Simulation summary

Formula & Symmetry & Case & Theory & Formation energy E_f [eV] \\
\hline
SrMg2Sn4 & P-1 & neutral Sr vacancy, 28-atom cell, from the pure elements & GGA-PBEsol & 2.32 \\